Simulation summary

compound	space group	case	functional	N(E) within ~0.2 eV of E_F [states/eV per atom]
TiTa2Mo	Immm	(010) surface, 6.9 Å film	r²SCAN+SOC	1.148